Task: estimate the PET-OMat-S (machine-learned potential) result for TaTiSi4 (P2/c).
Answer: cell volume per atom 14.4 A^3/atom

Task: estimate the optB86b-vdW result for tetragonal In2BiTe (P4/mmm) (at the lattice parameters of In2BiSe).
Answer: near-Fermi-level density of states (DOS, window half-width ≈ 0.2 eV) 0.356 states/eV per atom and ⟨v_F⟩ 9.937 10⁵ m/s

Task: estimate the B3LYP result for trigonal Mg3Hg5S7Se (P3m1) (at the lattice parameters of Cd3Hg5S7Se).
Answer: theoretical energy gap 0.78 eV

Task: estimate the r2SCAN+SOC result for Zr2WHf2C5 (R-3m) (remark: doubtful: it includes the strain energy of another functional's geometry).
Answer: formation energy from the elements -0.87 eV/atom

Q: What does r²SCAN give for orthorhombic NbPdSi (Pnma) (under biaxial strain of -2.4% in the (010) plane)?
A: The maximum first-shell Pd–neighbour separation r_max is 2.463 angstrom and the relative change in the (010) interplanar spacing is 2.968 %.

Task: estimate the HISS+SOC result for LiLu2NbO6 (P21/c) (-0.8% biaxial strain in the (010) plane) (remark: doubtful).
Answer: hole eff. mass (directional harmonic avg.) 2.774 mₑ

Task: estimate the r²SCAN result for cubic FeCu7 (Fm-3m).
Answer: cell volume per atom 11.7 A^3/atom

Task: estimate the HSE06 result for orthorhombic Fe7Ni5 (Pmm2) (remark: doubtful: it includes the strain energy of another functional's geometry).
Answer: formation energy from the elements -0.06 eV/atom